DFT results

When S substituting for Si at the Σ5 (210)[001] symmetric tilt grain boundary in fluorite NiSi2 (one solute atom per 1.30 nm²) is calculated with r²SCAN (remark: not checked against measurements), the min E<sub>seg</sub> vs. substitutional solute in bulk NiSi<sub>2</sub> (E<sub>seg</sub> < 0: segregation favored) is -1.11 eV.